Crystal, Symmetry, Functional, Result
ThMnGeO, "P4/nmm, No. 129", DFT (r2SCAN), ΔEf -1.94 eV/atom
KCl(100) (Fm-3m)/OsAl2(001) (I4/mmm), -, r2SCAN+rVV10 with HSE06 band edges, VBM of KCl relative to OsAl2 -4.91 eV; CBM of KCl relative to OsAl2 0.652 eV